First-principles data

2H-MoS2 (P63/mmc) with Br on 2.08% of the S sites (7.7×10²⁰ cm⁻³), bulk layered crystal, periodic array of neutral dopants, at the undoped r2SCAN+rVV10 lattice, site symmetry 3m; r2SCAN+rVV10 (remark: not checked against measurements; another form is close in energy, and other methods may prefer it); eigenstrain perpendicular to the c axis: 0.115 %; dopant-induced linear strain normalized to dopant density: 2.12 Å³; theoretical strain-induced band-gap shift (dopant lattice strain only): 0.012 eV